{"formula": "Nb5Ir4Rh intermetallic", "sg": "No. 123", "case": "(101) surface plane, 11.2 Å thick layer", "xc": "DFT-HSE06", "work function φ [eV]": 4.08}
{"formula": "SrLaAgIn intermetallic", "sg": "No. 216", "xc": "HSEsol+SOC", "computed Eg [eV]": 0.00}
{"formula": "Ta5Cu4Ge4 (tantalum copper germanide)", "sg": "No. 87", "case": "(101) surface plane, 10.3 Å thick layer", "xc": "DFT-HSE06", "computed Eg [eV]": 0.00}
{"formula": "Pb4CdS5 (lead cadmium sulfide)", "sg": "No. 87", "case": "(001) surface plane, 8.8 Å thick layer", "xc": "DFT-HSE06", "computed direct band gap [eV]": 1.915}
{"formula": "Hf2ZrPdNiCuAl3", "sg": "No. 6", "xc": "DFT-r2SCAN", "electronic DOS in a window of about ±0.4 eV centered on the Fermi energy [states/eV per atom]": 0.538, "formation energy referenced to the P-6 phases of Zr3PdNiCuAl3 and Hf3PdNiCuAl3 [meV per atom]": -0.348}
{"formula": "L12 Ni3Ge", "sg": "No. 221", "case": "Mo-for-Ge substitution, 1 out of 8", "xc": "DFT-PBEsol", "electronic DOS in a window of about ±0.4 eV centered on the Fermi energy [states/eV per atom]": 0.626}
{"formula": "ZrTi3Ge2", "sg": "Fmm2", "xc": "rMS-RPBEl", "remark": "doubtful: it includes the strain energy of another functional's geometry", "formation energy referenced to the I4/mcm phases of Zr2Ge and Ti2Ge [meV per atom]": 28.36}
{"formula": "ordered Cd0.75Zn0.25S0.5Te0.5", "sg": "No. 156", "case": "neutral vacant Zn site, 32-atom cell, chemical potentials of the pure elements", "xc": "PET-OMat-S (machine-learned potential)", "formation energy E_f [eV]": 2.45}
{"formula": "ilmenite CdSnO3", "case": "neutral vacant Cd site, 40-atom cell, chemical potentials of the pure elements", "xc": "MACE-MPA-0 (machine-learned potential)", "formation energy E_f [eV]": 4.24}
{"formula": "chalcopyrite AgInS2", "sg": "I-42d", "xc": "HSE06@PBE", "computed Eg [eV]": 1.43, "expt.": "band gap = 1.9 eV (chalcopyrite, 298 K, low-temperature form)"}
{"formula": "ZrMo2Se4Te2", "case": "ultrathin sheet", "xc": "DFT (LDA)", "electronic DOS in a window of about ±0.4 eV centered on the Fermi energy [states/eV per atom]": 0.455}
{"formula": "AuPd2InSn2 intermetallic", "case": "thin (10-10)-oriented layer, ca. 12 Å thick, in the ordered crystal's own setting, outermost Sn sites occupied by Bi", "xc": "rev-vdW-DF2", "electronic DOS in a window of about ±0.2 eV centered on the Fermi energy [states/eV per atom]": 0.322}
{"formula": "ZrRh5In4", "sg": "P4/mmm", "case": "(110) surface, 9.2 Å film", "xc": "DFT-HSE06", "computed Eg [eV]": 0.00}
{"formula": "FeNi3Ga12 intermetallic", "sg": "No. 38", "xc": "MACE-MPA-0 (machine-learned potential)", "enthalpy of formation [eV atom⁻¹]": -0.23}
{"formula": "ordered In0.4Al0.6P", "sg": "No. 5", "xc": "PBEsol+D3(BJ)", "remark": "doubtful", "average electron effective mass [m0]": 0.33}
{"formula": "SnGe2SiSe8", "sg": "P-4", "xc": "DFT-r2SCAN", "cell parameter a [Å]": 5.971, "length of lattice vector c [Å]": 9.719}